First-principles data

formula; symmetry; method; valence band maximum below the vacuum level [eV]
ScAuBa2O4(110) surface; P4/mmm; r²SCAN; 4.83